r2SCAN, from the optical spectrum gives Cu$_4$Si (P2$_1$3) a Drude plasma energy ħω_p of 3.54 eV.

r2SCAN, from the optical spectrum predicts that CaTm$_5$MgS$_8$ (Immm) has a Drude plasma energy ħω_p of 4.15 eV.

r2SCAN, from the optical spectrum predicts that Si$_{15}$C$_{16}$P (I$\bar{4}$3m) has a Drude plasma energy ħω_p of 3.14 eV.

r2SCAN+rVV10, from the optical spectrum predicts that γ'-molybdenum monocarbide has a Drude plasma energy ħω_p of 5.43 eV.

r2SCAN, from the optical spectrum gives Li$_2$PtIn (P6$_3$/mmc) a Drude plasma energy ħω_p of 6.48 eV.

r2SCAN, from the optical spectrum predicts that Mg3In3Ge2 (P63/mcm) has a Drude plasma energy ħω_p of 6.18 eV.

PBEsol, from the optical spectrum gives RhPtAl$_2$ (Fm$\bar{3}$m) (wavelength: 633, thickness: 10) a Drude plasma energy ħω_p of 6.50 eV.

r2SCAN, from the optical spectrum predicts that BaLaThTe3 (P3m1) (wavelength: 633, thickness: 10) has a Drude plasma energy ħω_p of 3.21 eV.